lanthanum gold germanide LaAu2Ge2 (I4/mmm, no. 139)
functional: HSEsol
lowest optical phonon frequency at Γ (imaginary shown as negative): 31.62 cm^-1

NaGaSTe (P-3m1, no. 164)
functional: r2SCAN+D3(BJ)
lowest optical phonon frequency at Γ (imaginary shown as negative): -30.49 cm^-1

GaGeP (P3m1, no. 156), shear strain of +1.5% between the [0001] and [11-20] directions
functional: r²SCAN
lowest optical phonon frequency at Γ (imaginary shown as negative): 66.30 cm^-1

bismuth oxyselenide (I4/mmm, no. 139), (110) plane strained biaxially by +1.5%
functional: r²SCAN
lowest optical phonon frequency at Γ (imaginary shown as negative): -34.86 cm^-1